We ran r2SCAN+rVV10 on OsOCl3 (P4_2/mnm, no. 136) and found that its volumetric mass density is 5.03 g/cm3, its energy relative to the most stable decomposition products is -17 meV atom⁻¹ and its cohesive energy is 3.89 eV atom⁻¹.

When Cs3NiO2(O2)2 (P-1) is calculated with r2SCAN+U, the volumetric mass density is 4.11 g/cm3 and the energy relative to the most stable decomposition products is 29 meV atom⁻¹.

Experiment gives Gd2S3 (Pnma) a density of 6.187 g/cm³ (single crystal, X-ray). When gadolinium sesquisulfide (Pnma, no. 62) is calculated with GGA-PBE, the volumetric mass density is 6.10 g/cm3 and the energy relative to the most stable decomposition products is 6 meV atom⁻¹.

When Mn2NI (R-3m, no. 166) is calculated with r²SCAN, the volumetric mass density is 6.19 g/cm3, the energy relative to the most stable decomposition products is 334 meV atom⁻¹ and the cohesive energy is 3.42 eV atom⁻¹.

We ran GGA-PBE on YZrAu2 (Fm-3m, no. 225) and found that its volumetric mass density is 10.97 g/cm3, its energy relative to the most stable decomposition products is 116 meV atom⁻¹, its cohesive energy is 4.74 eV atom⁻¹ and its DOS at the Fermi level is 1.14 per eV per atom.

We ran GGA-PBE on Ti2WOs3Si3 (Ima2, no. 46) and found that its volumetric mass density is 11.91 g/cm3, its cohesive energy is 6.99 eV atom⁻¹ and its DOS at the Fermi level is 0.61 per eV per atom.

Measurements on CsCu2I3 (Cmcm) find a density of 5.01 g/cm³ (single crystal). We ran r2SCAN+rVV10 on CsCu2I3 (I-4, no. 82) and found that its volumetric mass density is 4.88 g/cm3 and its cohesive energy is 2.94 eV atom⁻¹.

When MnOCl2 (Immm) is calculated with r2SCAN+U+rVV10, the volumetric mass density is 3.45 g/cm3 and the energy relative to the most stable decomposition products is 237 meV atom⁻¹.